Compound	System	Theory	Remark	Result
(001) face of silicon (2×1 structure, rest of the surface covered with H)	band of the Si-B stretch of BH2 bonded to two Si (one mode per cell) at the reacting site after the step BH3(g) → BH2* + H* (at neighbouring atoms of two dimers in one row (bare Si and bare Si)), 2.4 nm² surface cell	rev-vdW-DF2	not checked against measurements; the product may have lower forms	out-of-plane IR intensity per cell 0.0 km/mol
low-cristobalite SiO2(101) (single-silanol coverage: 4.9 nm⁻²)	band of the bend of CH bonded to two C (mixed with the C-C stretch of CH bonded to two C; O-C stretch of CH3 bonded to O; the 3rd highest in wavenumber of 8 such; one mode per cell) at the reacting site after the step O-H* + SiPh(OMe)3 → O-SiPh(OMe)2* + MeOH, 1.6 nm² surface cell	rev-vdW-DF2	not checked against measurements; the product may have lower forms	out-of-plane IR intensity per cell 140 km/mol
a-InGaZnO4 with 6.9 surface OH sites per nm²	band of the O-H stretch of OH bonded to Ga and In (one mode per cell) at the reacting site before the step O-H* + MoO2Cl2 → O-MoO2Cl* + HCl, 1.2 nm² surface cell	rev-vdW-DF2	not checked against measurements; one small patch, and a learned potential made the glass	out-of-plane IR intensity per cell 11 km/mol
amorphous Si3N4 slab bearing 4.3 NH2 and 4.3 NH per square nanometer of surface	band of the rock of NH2 bonded to Si (the higher in wavenumber of 2 such; one mode per cell) at the reacting site before the step N-H* + SiMe3(NMe2) → N-SiMe3* + HNMe2, 1.2 nm² surface cell	PBEsol	not checked against measurements; one small patch, and a learned potential made the glass; rough, from few k-points	integrated IR absorption intensity per cell, summed over both in-plane polarisations 160 km/mol
pristine Mo(110)	band of the antisymmetric Mo-C stretch of C bonded to three Mo, O and W (the 3rd highest in wavenumber of 3 such; one mode per cell) at the reacting site after the step W(CO)6 → W(CO)5* + CO*, 1.1 nm² surface cell	rev-vdW-DF2	not checked against measurements; the product may have lower forms	out-of-plane IR intensity per cell 0.1 km/mol
pristine Ru(0001)	band of the symmetric Ru-F stretch of F bonded to three Ru (one mode per cell) at the reacting site after the step WF6 → WF5* + F*, 1.0 nm² surface cell	PBEsol	not checked against measurements; the product may have lower forms	out-of-plane IR intensity per cell 4.8 km/mol